Simulation summary

An O atom (bonded to 2 In and 1 Ga; 2.79 Å from the defect) at an O vacancy (charge +2; the missing O was bonded to 1 In, 1 Ga and 1 Zn; nearest metals Zn at 2.3 Å, In at 2.6 Å, Ga at 2.7 Å, Zn at 3.2 Å and In at 3.4 Å) in amorphous InGaZnO4 was studied in r2SCAN (remark: not checked against measurements; a learned potential made the glass; without the cell's charged background, about 0.2 eV higher per unit of positive charge; with the core hole its sign may differ), where its O 1s XPS binding energy shift (initial-state approximation) referenced to the mean of all O sites in the defect-free film equals 0.15 eV and its initial-state oxygen 1s core-electron binding energy minus that of the same atom without the defect equals 0.30 eV.